1. Bi$_{2}$ZnNi$_{9}$ (No. 123): r²SCAN-L DOS within ~0.4 eV of E$_{F}$ 0.742 states/eV per atom, spin polarisation near the Fermi level -13.47 %, largest local magnetic moment (spin contribution) 0.370 μB